{"compound": "GaAs(110) (clean surface)", "system": "surface As atom (bonded to H and 3 Ga; 0.4 Å below the adsorbate-free surface's top heavy atom) beside the adsorbed product of the step H2O → OH* + H* (H2O dissociates at a bond to H), coverage 0.74 per nm²", "method": "HSE06 ΔSCF on r²SCAN+rVV10 geometries", "remark": "its lab check passed, but had no case like this; its calibration, in a metal, may not carry over; the product may have lower forms", "EB(As 3d5/2) (adsorbate-free surface E_vac = 0, calibrated to one experimental line) [eV]": 46.33}